Computed values

Task: estimate the RPBE//r²SCAN+rVV10 result for the etch step (*O)2Si(OH)2 + H2O(g) → (*O)Si(OH)3 + *OH (H2O breaking the Si-O back bond, with a neighbouring group of the surface as the proton's relay; once the site has reacted with 1 H2O) on α-quartz SiO2(10-10) with 7.6 × 10¹⁴ vicinal silanols cm⁻² (1.31 nm² supercell) (remark: not checked against measurements).
Answer: reactant adsorption energy (negative if bound) -0.32 eV, ΔE_rxn from isolated reactants to product 0.32 eV and reaction energy ΔE at the best site identified (product minus isolated reactants) 0.07 eV